Simulation summary

formula & system & functional & remark & hop distance over the barrier [Å] & maximum net displacement of a glass atom in the jump over the barrier [Å] & E$_{TS}$ − E(shallower site) for that single hop at coarser settings [eV] & hopping barrier for that one jump from its deeper minimum, using coarser settings [eV] \\
\hline
amorphous Sc2O3 & one H2 molecule, at one cell's bottleneck, in a ring of 4 Sc and 4 O atoms, centred 1.6 Å from the nearest atom of the undisturbed glass, closest contact H to O 1.69 Å & r2SCAN+rVV10 & a learned potential made the glass; for the intact gas, which may also react with the glass; the top is approximate, as no saddle converged & 5.0 & 0.4 & 0.96 & 1.07 \\
amorphous Na$_2$Si$_2$O$_5$ network & one He atom, at one cell's bottleneck, in a ring of 2 Na, 5 Si and 7 O atoms, centred 1.22 Å from the nearest atom of the undisturbed glass, closest contact He to O 2.36 Å & r2SCAN+rVV10 & a learned potential made the glass; bonds of the glass change & 3.4 & 0.1 & 0.07 & 0.18 \\
amorphous Al3O3N & one Ne atom, at one cell's bottleneck, in a ring of 5 Al, 1 N and 4 O atoms, centred 1.8 Å from the nearest atom of the undisturbed glass, closest contact Ne to O 2.22 Å & r2SCAN+rVV10 & a learned potential made the glass; bonds of the glass change & 3.1 & 0.4 & 0.06 & 0.73 \\
amorphous GeS$_2$ network & one NH3 molecule, at one cell's bottleneck, in a ring of 11 Ge and 11 S atoms, centred 2.4 Å from the nearest atom of the undisturbed glass, closest contact H to S 2.24 Å & r2SCAN+rVV10 & a learned potential made the glass; the barrier is only a lower bound for its path; a lower path may be missing & 1.7 & 0.5 & 0.15 & 0.57 \\
PSG with a cation fraction P/(P + Si) of 1/9 (model Si$_{32}$P$_4$O$_{74}$) & one Cl2 molecule, at one cell's bottleneck, in a ring of 9 Si, 1 P and 10 O atoms, centred 2.17 Å from the nearest atom of the undisturbed glass, closest contact Cl to O 2.72 Å & r2SCAN+rVV10 & the glass is a bond-switching model & 1.9 & 1.1 & 0.25 & 0.46 \\
amorphous Ga$_2$O$_3$ network & one Ar atom, at one cell's bottleneck, in a ring of 5 Ga and 5 O atoms, centred 1.67 Å from the nearest atom of the undisturbed glass, closest contact Ar to O 2.36 Å & r2SCAN+rVV10 & a learned potential made the glass; bonds of the glass change; a lower path may be missing; the top is approximate, as no saddle converged & 3.9 & 0.7 & 0.20 & 2.45 \\